Computed values

When Ga2SbB2As5 [Imm2] is calculated with r2SCAN meta-GGA, the density ρ is 5.511 g/cm3, the average distance from each atom to its closest neighbor is 2.256 angstrom, the lattice parameter a is 3.706 angstrom, the b is 21.14 angstrom, the lattice parameter c is 5.056 angstrom and the average Sb-site bond length (4 nearest neighbors) is 2.716 angstrom.